| formula | symmetry | system | method | remark | result |
|---|---|---|---|---|---|
| HfZrTi2O8 | Pm | +3% uniaxial strain along [010], other dimensions held | PBEsol | - | energy relative to the unstrained cell 6.414 meV/atom; uniaxial stress, positive in tension 6.763 GPa |
| SnGeS2Se2 | - | atomically thin sheet, -1% uniaxial strain along a shortest lattice vector | HSE06@PBE | - | computed smallest direct gap 1.043 eV |
| HgCaF2I2 | No. 166 | - | HSE06@PBE | - | computed band gap 3.70 eV |
| V2MnAuO7 | No. 5 | - | PET-OMat-S (machine-learned potential) | without LO-TO splitting | highest zone-center phonon 830 cm-1 |
| Sb8Te9 | No. 166 | - | LDA | - | formation energy -0.11 eV/atom |
| Si5C3 | P-43m | - | PBE | - | lattice constant a 4.671 Å; density 2.875 g/cm³; mean distance to the nearest neighbour 2.000 Å; shortest distance from C to its first shell of neighbours 1.973 Å; longest distance from C to its first shell of neighbours 1.973 Å |
| K2Ge2Se5 | No. 15 | - | PBE | doubtful: it includes the strain energy of another functional's geometry | formation energy -0.63 eV/atom |
| PtAg3 | Pm-3m | - | r²SCAN | - | volume 16.7 Å³/atom |
| SrEuSeTe | No. 160 | -3% uniaxial strain along [0001] | PBE | - | mean transverse strain 0.924 % |
| NaN3 | No. 12 | at 6 GPa | PBEsol | without LO-TO splitting | highest zone-center phonon 2298 cm-1 |
| Ni2PdPtSi4 | No. 6 | +2.4% biaxial strain in the (100) plane, other dimensions held | PET-OMat-S (machine-learned potential) | - | energy relative to the unstrained cell 15.32 meV/atom; mean in-plane stress, positive in tension 7.024 GPa |
| Li2Br3 | No. 167 | at 2 GPa | PBEsol | - | lattice constant a 6.680 Å; lattice constant c 16.25 Å; density 4.023 g/cm³; mean distance to the nearest neighbour 2.538 Å; shortest distance from Br to its first shell of neighbours 2.538 Å; longest distance from Br to its first shell of neighbours 2.669 Å |